formula; space group; system; experimental value; functional; remark; result
CdNi2TeO6; R3; -; -; r2SCAN; -; "shear modulus 63 GPa; Young modulus 168 GPa"
CaS; F-43m; -; CaS (Fm-3m): band gap = 4.41 eV; r2SCANh; -; theoretical bandgap energy 4.71 eV
Ra3Bi2O8; R-3m; -; -; r2SCAN; -; net magnetic moment μ 0.00 μB per atom
YBrF2; P21/m; -; -; HSE06; -; theoretical minimum direct band gap 5.44 eV
Mn5GeB2; I4/mcm; -; -; r2SCAN; -; V/N 10.7 A^3/atom
BaZrO3; I4/mcm; -; BaZrO3 (Pm-3m): formation enthalpy = -1779.5 kJ/mol (298 K); HSE06; -; formation energy from the elements -3.42 eV per atom
Si2H2S3; P-421c; -; -; r2SCAN+rVV10; -; "shear modulus 9 GPa; Young modulus 22 GPa"
Ce4SnSb2; I-42d; -; -; r2SCAN+rVV10; -; "density 6.94 g cm⁻³; E_compound − E_competing phases -2 meV atom⁻¹; atomisation energy per atom 4.85 eV per atom; electronic DOS g(EF) 0.66 per eV per atom"
Fe3Ni13(20-21) surface; P-6m2; -; -; r2SCAN; -; surface energy per unit area 2.43 J/m^2
Cr2AlB2 MAB phase; -; -; -; r2SCAN; -; net magnetic moment μ 0.00 μB per atom
Al7Ru8IrO32; P-1; -; -; r2SCAN; the magnetic order is undecided; net magnetic moment μ 0.00 μB per atom
TmBiO3; R3c; -; -; r2SCAN; -; "shear modulus 31 GPa; Young modulus 80 GPa"
Er2PdAl3; P63/mmc; -; -; r2SCAN, from the Fermi surface; -; mean plasma energy ħω_p 3.58 eV
Y3HgSe2; P-3m1; face: (0 0 1); -; r2SCAN+rVV10; -; "mean surface energy of the equilibrium morphology 0.93 J/m^2; equilibrium morphology flatness 1; elongation of the equilibrium morphology 1.06; formation energy E_f of 5 nm NPs -1.366 eV per atom; contribution of {001} to the surface area of the equilibrium crystal shape (ECS) 0.0 %"
orthorhombic LaInO3(121) surface; Pnma; -; -; r2SCAN; on (121), next to La and O; "r2SCAN activation energy for dissociation of adsorbed H2 0.35 eV; ETS for H2 dissociation in r2SCAN 0.22 eV"
USn2(131) surface; Cmmm; -; -; r2SCAN; -; vacuum work function 3.78 eV